First-principles data

tetragonal Ge$_2$Zr$_3$ (P4/mbm, No. 127) was studied in HSE06, where its E$_{form}$ equals -0.9 eV per atom. Within r²SCAN+rVV10, orthorhombic Fe$_3$Pd$_{13}$ (Amm2, No. 38) is found to have a mean density of states in a window of roughly ±0.4 eV centred on E$_F$ of 0.728 states/eV per atom, a spin polarization near the Fermi level of -47.28 % and a largest single-site spin moment (m$_{max}$) of 3.581 Bohr magnetons. Within PBEsol, a neutral Co vacancy (site 1 of 3) in VCo7 (P-6m2) (24-atom cell, V-rich) (remark: doubtful) is found to have a formation energy E$_f$ of 2.3 eV. A neutral Sc vacancy in trigonal CoScZn (P31m, No. 157) (27-atom supercell, referenced to the pure elements) was studied in HSE06 (remark: doubtful: it includes the strain energy of another functional's geometry), where its formation energy E$_f$ equals -4.4 eV. Within HSE06, orthorhombic YZnZr (Cmcm, No. 63) is found to have a mean density of states in a window of roughly ±0.4 eV centred on E$_F$ of 0.636 states/eV per atom. hexagonal CoCuP$_2$Sr$_2$ (11-20) (P-6m2, No. 187) (3.9 Å slab) was studied in HSE06, where its largest single-site spin moment (m$_{max}$) equals 1.828 Bohr magnetons. Cd substituting for Mg (site 2 of 2) in Mg2Zn3SSe4 (R3m) (1 in 8) was studied in r²SCAN, where its cell length a equals 4.040 angstrom, its lattice parameter c equals 49.94 angstrom, its mean dopant-site bond length (CN = 4) equals 2.613 angstrom and its lattice volume change on a per-atom basis equals 0.493 %. Within SevenNet-0 (machine-learned potential), trigonal ordered Cs$_{0.5}$K$_{0.5}$S$_{0.5}$Se$_{0.5}$ (P3m1, No. 156) is found to have an atomic volume of 38 Å³ per atom. TiF (R-3m) was studied in HSE06+D3(BJ), where its theoretical bandgap energy equals 0.0 eV. Within PET-MAD-S 1.6 (machine-learned potential), rhombohedral Ba$_2$CuPt (11-20) (R3m, No. 160) (6.7 Å slab) is found to have a surface energy per unit area of 0.6 J m⁻². A Cd dopant on a Ga site (site 3 of 3) in monoclinic ordered Ga$_{0.375}$Al$_{0.625}$P$_{0.625}$As$_{0.375}$ (Cm, No. 8) (1 out of 6) was studied in r²SCAN+SOC, where its theoretical maximum gap around the Fermi energy equals 1.272 eV and its theoretical highest occupied to lowest unoccupied eigenvalue gap equals 0.000 eV. Within PBEsol, a neutral Zn vacancy (site 2 of 4) in monoclinic CoMgZn$_{12}$ (C2/m, No. 12) (cell size N$_{atoms}$ = 28) is found to have a mean density of states in a window of roughly ±0.4 eV centred on E$_F$ of 0.312 states/eV per atom. orthorhombic HfS$_4$Sn (Pmc2$_1$, No. 26) was studied in TASK, where its directional harmonic mean hole mass ⟨1/m$_h$*⟩⁻¹ equals 1.009 m₀. Within r²SCAN, a 2D sheet of ordered BiSbSe$_{1.5}$Te$_{1.5}$ is found to have an ionization potential of 5.6 eV. Within EV93, the (100) surface of HoSF (P4/nmm) (3.7 Å film) is found to have a largest single-site spin moment (m$_{max}$) of 3.791 Bohr magnetons. Within HSE06, tetragonal MnTaTi$_2$ (110) (P4/mmm, No. 123) (8.4 Å slab) is found to have a theoretical bandgap energy of 0.0 eV.